Computed values

1. 4H-SiC (P63mc), F on C's site next to Sc on Si's site, 4H polytype, charge -1, spin 1/2, on the hexagonal site of Si and the quasi-cubic site of C, about Cs symmetry, nucleus: Sc with 1 F at 2.02 Å and 3 C at 2.13 to 2.17 Å, part of the defect and with the most spin: r2SCAN on HSE06 geometries (remark: transition-metal guests' couplings missed their lab check) isotropic ⁴⁵Sc hyperfine coupling a 44.9 MHz, axial ⁴⁵Sc hyperfine coupling b (A∥ = a + 2b) 23.5 MHz
2. gallium nitride, complex of substitutional scandium on the gallium site and a gallium vacancy, charge -1, spin 1, about Cs symmetry, nucleus: Sc with 4 N at 1.97 to 2.16 Å, part of the defect, 4.56 Å from the atom with the most spin: PBEsol on HSE06 geometries (remark: transition-metal guests' couplings missed their lab check) isotropic ⁴⁵Sc hyperfine coupling a -1.19 MHz, axial ⁴⁵Sc hyperfine coupling b (A∥ = a + 2b) 1.93 MHz
3. aluminum nitride, complex of substitutional germanium on the aluminum site and substitutional scandium on the aluminum site, charge 0, spin 1/2, about C1 symmetry, nucleus: Sc with 4 N at 2.05 to 2.10 Å, part of the defect, 2.86 Å from the atom with the most spin: hybrid DFT (HSE06) (remark: transition-metal guests' couplings missed their lab check; this charge is never the stable one) isotropic ⁴⁵Sc hyperfine coupling a 25.0 MHz, axial ⁴⁵Sc hyperfine coupling b (A∥ = a + 2b) 22.0 MHz
4. m-hafnium oxide, complex of substitutional scandium on the hafnium site and copper at an interstitial site, charge -1, spin 1/2, about C1 symmetry, nucleus: Sc with 7 O at 2.11 to 2.31 Å and 1 Cu at 2.58 Å, part of the defect, 2.58 Å from the atom with the most spin: DD-PBE0 on HSE06 geometries (remark: transition-metal guests' couplings missed their lab check; this charge is never the stable one) isotropic ⁴⁵Sc hyperfine coupling a -2.05 MHz, axial ⁴⁵Sc hyperfine coupling b (A∥ = a + 2b) 0.40 MHz
5. monoclinic zirconia (P21/c, monoclinic), complex of substitutional scandium on the zirconium site and substitutional tantalum on the zirconium site, charge -1, spin 1/2, about C1 symmetry, nucleus: Sc with 7 O at 2.07 to 2.36 Å, part of the defect, 3.27 Å from the atom with the most spin: PBEsol on HSE06 geometries (remark: transition-metal guests' couplings missed their lab check) isotropic ⁴⁵Sc hyperfine coupling a 1.59 MHz, axial ⁴⁵Sc hyperfine coupling b (A∥ = a + 2b) 0.45 MHz
6. alpha-alumina, substitutional scandium on the aluminum site, charge -1, spin 1/2, about C1 symmetry, nucleus: Sc with 6 O at 2.04 to 2.19 Å, part of the defect and with the most spin: hybrid DFT (HSE06) (remark: transition-metal guests' couplings missed their lab check; the orbital term is left out, and may be large) isotropic ⁴⁵Sc hyperfine coupling a -62.1 MHz, axial ⁴⁵Sc hyperfine coupling b (A∥ = a + 2b) 39.7 MHz